First-principles data

We ran DFT-PBEsol on Rh4 on θ-TaN(0001) terminated by a full NH layer in place of the next N (most stable 3D or vertical isomer) (remark: an idealized termination) and found that its shortest Rh-Rh distance within the cluster is 2.40 Å, its shortest distance to a surface N atom is 2.14 Å, its net Bader charge on the cluster is 0.11 e, its net Hirshfeld spin moment on the cluster is 0.0 μB and its adhesion energy against the free cluster frozen in this shape (positive if bound) is 2.62 eV.

We ran r2SCAN+rVV10 on a 4-atom Rh cluster on α-cristobalite SiO2(101) with 4.9 Si-CH3 per nm² (lowest heaped or upright form) and found that its shortest Rh-Rh distance within the cluster is 2.41 Å, its shortest distance to a surface H atom is 1.85 Å, its net Bader charge on the cluster is 0.09 e, its net Hirshfeld spin moment on the cluster is 0.1 μB and its adhesion energy against the free cluster frozen in this shape (positive if bound) is 2.04 eV.